Computed values

At the r2SCAN with half a core hole level, the O atom (of those within 4 Å) whose 1s level changes most at an O vacancy (charge +2) in amorphous In-Ga oxide (In:Ga = 1:1) (remark: such values missed their lab check; a learned potential made the glass; some sites include a lasting rearrangement of the glass) shows a centroid of the O K-edge absorption (over 528 to 548 eV, with 1 eV broadening, calibrated to ZnO's measured peak, mean over 16 sites) of 538.80 eV, a centroid of the O K-edge absorption (over 528 to 548 eV, with 1 eV broadening, calibrated to ZnO's measured peak, lowest of 16 sites) of 538.15 eV, a centroid of the O K-edge absorption (over 528 to 548 eV, with 1 eV broadening, calibrated to ZnO's measured peak, highest of 16 sites) of 539.51 eV, a scatter (1σ) of the centroid of the O K-edge absorption (over 16 sites) of 0.38 eV, a centroid of the O K-edge absorption (over 528 to 548 eV, with 1 eV broadening, calibrated to ZnO's measured peak, mean over the 4 sites where it's bonded to 2 In and 1 Ga) of 538.62 eV and a centroid of the O K-edge absorption (over 528 to 548 eV, with 1 eV broadening, calibrated to ZnO's measured peak, mean over the 6 sites where it's bonded to 1 In and 2 Ga) of 539.18 eV.
According to r2SCAN, interstitial Zn in BN in F-43m (remark: the spin is unsure; a lower state may be missing; the guest may have taken a host atom's site) has a unpaired electrons (charge 0) of 0.0, a unpaired electrons (charge -1) of 1, a unpaired electrons (charge -2) of 0.0 and a local moment on the Zn atom (charge -1, in its PAW sphere) of 0.00 μB.
According to ωB97M-V//ωB97X-D3(BJ), the gas-phase dissociation Mo(CO)2(PMe3) → Mo(CO)2 + PMe3 (remark: not checked against measurements; a ground state's spin is unsure) has a bond dissociation energy at 0 K of 2.29 eV.
According to HSE06 on r2SCAN geometries, an O atom (bonded to 4 In at 2.13 to 2.30 Å) in am-In2O3 (quenched, defect-free, sample ID 2) (remark: such values missed their lab check; a learned potential made the glass) has a quadrupole coupling C_Q of ¹⁷O of 2.37 MHz.
According to HSE06, Mg/Zr co-substituted wurtzite Al0.75Sc0.25N with cation-site fractions of 8.33% Mg and 8.33% Zr (stress-free, Al28Sc12Zr4Mg4N48 SQS supercell, one configuration, monodomain) (remark: not checked against measurements) has a piezoelectric constant e33 of 2.78 C/m², a piezoelectric constant e31 of -0.74 C/m², a piezoelectric constant e15 of -0.25 C/m² and a piezoelectric constant e31,f of a clamped film of -2.70 C/m².
At the ωB97M-V//ωB97X-D3(BJ) level, loss of Br⁺ from gas-phase AsH2Br⁺ leaving neutral AsH2 (remark: not checked against measurements) shows a dissociation energy at 0 K of 4.59 eV.
According to PBE0-D3(BJ)//ωB97X-D3(BJ), dissociative electron ionisation of isolated InH3(NH3) (products: InH3, NH3⁺, 2 e⁻) (remark: not checked against measurements) has a thermochemical threshold energy at 0 K of 10.73 eV.
At the r2SCAN + Boltzmann transport with a constant relaxation time level, Td-tantalum iridium telluride (r2SCAN-relaxed structure, a < b < c) (remark: this method missed its lab check on Hall coefficients for a constant mean free path; without dispersion, so weakly bound layers or chains may lie too far apart; its Fermi surface is small, so slight doping could change this greatly; a component's sign depends on the scattering that is assumed; so anisotropic that a polycrystal's value can lie far from the mean) shows an ordinary weak-field Hall coefficient at 295 K (negative if electron-like) (field along a) of 678 ×10⁻¹⁰ m³/C, an ordinary weak-field Hall coefficient at 295 K (negative if electron-like) (field along b) of 347 ×10⁻¹⁰ m³/C, an ordinary weak-field Hall coefficient at 295 K (negative if electron-like) (field along c) of 21.2 ×10⁻¹⁰ m³/C and an ordinary weak-field Hall coefficient at 295 K (negative if electron-like) (averaged over directions) of 349 ×10⁻¹⁰ m³/C.
According to ωB97X-D3(BJ), gaseous Ti(SMe)4 (name: tetrakis(methanethiolato)titanium) has a zero-point energy of 4.298 eV.
According to r2SCAN + T-matrix and Boltzmann transport, Pb on Ga's site in wurtzite GaN in P63mc (charge +1, no free-carrier scattering, 1e20 defects/cm³) (remark: this method missed its lab check on dopants that give free carriers; the defect's scattering is probably a little low) has a lattice thermal conductivity at 300 K (perpendicular to c) of 98.1 W/(m K) and a lattice thermal conductivity at 300 K (along c) of 97.7 W/(m K).
At the r2SCAN ΔSCF on r2SCAN+rVV10 geometries level, a C atom (in C12H33N4Ti; bonded to 3 H and N; one of 4 alike) of reacted Ti(NEtMe)4 (turned into C12H33N4Ti (with H from the slab, on O)) on α-cristobalite SiO2(101) slab with single (Q3) silanols at a coverage of 4.9 nm⁻² (adsorbate coverage of 0.61 per nm²) (remark: not checked against measurements; other products may be lower) shows a core-level C 1s binding-energy shift (relative to C bonded to 3 H and N in gaseous Ti(NEtMe)4) of -0.11 eV, an initial-state part of the C 1s shift (relative to C bonded to 3 H and N in gaseous Ti(NEtMe)4) of 0.46 eV and a final-state (screening) part of the C 1s shift (relative to C bonded to 3 H and N in gaseous Ti(NEtMe)4) of -0.57 eV.
At the rev-vdW-DF2 on r2SCAN+rVV10 geometries level, one K atom on a free-standing trigonal-prismatic (1H) MoS2 monolayer missing one S atom from its upper face (remark: not checked against measurements) shows a barrier to pass through the sheet from where it lands (from above) of 9.65 eV and a barrier to pass through the sheet from where it lands (from below) of 9.32 eV.